Computed values

Calculations on S_N in Ga3 N3 O1 Zn1 in P1, triclinic (lattice site 1a (0.15 0.33 0.44), host decomposition products as atomic reservoirs) with r2SCAN with HSE06 band edges (remark: further charges may be stable) yield a charge-state +1 formation energy (E_F at the VB maximum) of -0.21 eV. With r2SCAN meta-GGA, we obtain for Fe2IrPt8 in C2/m a V_zz(Ir) of -2.17 ×10²¹ V/m², an asymmetry parameter of the electric field gradient at Ir of 0.15, a modulus of the iridium nuclear quadrupole coupling e²Qq/h of 42.8 MHz and a frequency of the uppermost Ir NQR line of 21.5 MHz. With r2SCAN+U, we obtain for MoOF2 in I4/m an average Bader volume of Mo of 11.2 Å³, an average Bader volume of O of 16.5 Å³ and an average Bader volume of F of 14.7 Å³. Calculations on a PtF4(010)/CaHCl(001) junction with r2SCAN+rVV10 yield an ideal work of separation (W_sep) of 1.15 J m-2 and an interface dipole potential of 3.36 eV.